DFT results

Task: estimate the transition-state theory on RPBE with r²SCAN+rVV10's prefactor result for a single Pt adatom at a close-packed step on the Cu(100) surface (remark: the same calculation in r2SCAN+rVV10 missed its lab check on barriers).
Answer: rate per path of descending the step by a hop (25 °C) 1.2e-10 s⁻¹, rate per path of descending the step by a hop (100 °C) 3.7e-06 s⁻¹, rate per path of descending the step by a hop (250 °C) 0.48 s⁻¹ and rate per path of descending the step by a hop (400 °C) 330 s⁻¹